Simulation summary

At the r2SCAN+rVV10 level, Cs4Pb3Cl10 in I4/mmm shows a hole effective mass m_h* in the (001) plane of 0.24 m_e.
At the DFT (r2SCAN) level, Ca2PtZn6 in P-3m1 shows a volume per atom of 17.9 Å3/atom.
At the DFT (r2SCAN) level, the Mössbauer signal from 189Os nuclei in Ac5Os2O12 in C2/m shows an Os isomer shift relative to a ¹⁸⁹Ir source of 0.56 mm/s.
According to DFT (r2SCAN), Ta3Mo2Au in P4/mmm has an unscreened Drude plasma frequency ħω_p of 4.57 eV, a smallest principal value of unscreened ħω_p of 4.42 eV, a lowest bulk plasmon energy of 14.98 eV, a solar-weighted absorptance of an optically thick sample of 41 %, a daylight transmittance of a 10 nm film of 15 % and a width of the photon-energy range with hyperbolic dispersion of 0.00 eV.
According to r2SCAN+rVV10, Cs2SiTeSe2 in C2/m has a volume per atom of 38.5 Å3/atom.
At the r2SCAN+rVV10 level, Rb3La2SmS6 in C2/m shows a mean atoms-in-molecules (AIM) basin volume for Rb of 28.2 Å^3, a mean atoms-in-molecules (AIM) basin volume for La of 21.5 Å^3, a mean atoms-in-molecules (AIM) basin volume for Sm of 18.2 Å^3 and a mean atoms-in-molecules (AIM) basin volume for S of 34.9 Å^3.
At the r2SCAN+U level, VSbF5 in C2/c shows an elastic stiffness constant C11 of 68.1 GPa, an elastic stiffness constant C12 of 7.6 GPa, an elastic stiffness constant C13 of 34.8 GPa, an elastic stiffness constant C22 of 65.1 GPa, an elastic stiffness constant C23 of 38.1 GPa and an elastic stiffness constant C33 of 111 GPa.
At the DFT (r2SCAN) level, the Mössbauer signal from 193Ir nuclei in Ba6IrCu2 in Pnnm shows an Ir isomer shift relative to Ir metal of 3.19 mm/s.
According to r2SCAN+U+rVV10, InCrBr6 in C2 has a hole eff. mass (3° from [101]) of 1.4 m_e, a hole effective mass along the b axis of 3.4 m_e and a hole eff. mass (3° from [10−1]) of 8.7 m_e.
At the r2SCAN+rVV10 level, Bi4Sb2S9 in C2/c shows a b-axis electron effective mass of 0.17 m_e, an effective mass of electrons at an angle of 7° to [10−1] of 0.43 m_e and an electron effective mass m_e* at 23° from a of 0.95 m_e.
According to DFT (r2SCAN), Rb2BaAcF8 in I-4m2 has an electronic density of states at the Fermi level N(E_F) of 1.17 per eV per atom.
At the DFT (r2SCAN) level, Sr2Ca6Au in Fm-3m shows an Au 5d orbital occupancy per atom of 9.8 and a barycentre of the filled part of the Au 5d band referenced to the Fermi energy of -5.10 eV.